hexagonal Pd5La (#191) by DFT-PBEsol => logarithmic average phonon frequency ω_log 8.2 meV, London magnetic penetration depth of the defect-free crystal 62 nm, clean-limit coherence length 251 nm, relative width of the superconducting gap distribution on the Fermi surface 117 %, λ⟨ω²⟩ 73 meV²
triclinic WNa4O5 (#2) by DFT-r2SCAN => density 4.98 g/cc, E_hull (compound itself excluded from the hull) -131 meV atom⁻¹, cohesion energy 4.82 eV per atom
MgBeTe2 (I-42d) by DFT-r2SCAN => r2SCAN-BTE phonon thermal conductivity at 300 K, maximised over all directions 16.72 W/(m·K)
orthorhombic MoDyB4 (#55) by DFT-r2SCAN => G-modulus 202 GPa, Young's modulus (Y) 466 GPa
rhombohedral NbBiBa2O6 (#148) by r2SCANh (remark: with spin-orbit coupling) => E_hull (compound itself excluded from the hull) 42 meV atom⁻¹
Cu5As (Cmmm) by anisotropic Eliashberg theory in r2SCAN => Tc (anisotropic Eliashberg, r2SCAN) 0.1 K
monoclinic PdCaSr3 (#8) by DFT-r2SCAN => G-modulus 9 GPa, Young's modulus (Y) 23 GPa
orthorhombic bismuth metasilicate (#36) by HSE06, on the structure from r2SCAN+rVV10 => high-frequency dielectric constant (HSE06) 4.43
PdAg (Pm-3m) by DFT-r2SCAN => formation energy 0.0 eV per atom
orthorhombic Rb2Te3 (#62), temperature: 300 by Boltzmann equation in the hybrid HSE06 => mean phonon thermal conductivity at 300 K from Boltzmann transport with the HSE06 hybrid functional 0.31 W/(m·K), lowest principal lattice thermal conductivity (LTC) at 300 K from an HSE06 phonon BTE calculation 0.24 W/(m·K), anisotropy factor κ_lat(max)/κ_lat(min) at T = 300 K from the BTE with the HSE06 hybrid functional 1.47, mean frequency-normalised phonon linewidth at 300 K from HSE06 Boltzmann transport 5.70 %, HSE06 BTE fraction of phonon thermal conductivity arising from intermode tunneling at 300 K 33.79 %
tetragonal AlFeSr2O6 (#123) by r2SCAN+U => G-modulus 102 GPa, Young's modulus (Y) 252 GPa
triclinic BaBS3 (#1) by a fit to the RPA's screening (on r2SCAN's bands) => reciprocal screening length 1.24 Å⁻¹
CaTe3O8 (C2/c) by Slack's formula on r2SCAN's elastic constants => phonon thermal conductivity at T = 300 K (Slack model) 4.5 W/(m·K)
tetragonal Ga2GeSe (#122) by r2SCAN+rVV10 => density 5.15 g/cc, E_hull (compound itself excluded from the hull) -1 meV atom⁻¹, cohesion energy 3.55 eV per atom
orthorhombic AgNa2KO2 (#58), wavelength: 248, thickness: 2000, diameter: 50, bias: 3, gap: HSE06, bands: semilocal by AMSET (on r2SCAN's bands) => electron mobility in the photodiode 6.5 cm² V⁻¹ s⁻¹, photodiode hole mobility μh 0.4 cm² V⁻¹ s⁻¹
TiGeTe4 (Cmc21) by vdW-DF3-opt2 => net spin moment 0.0 μB per atom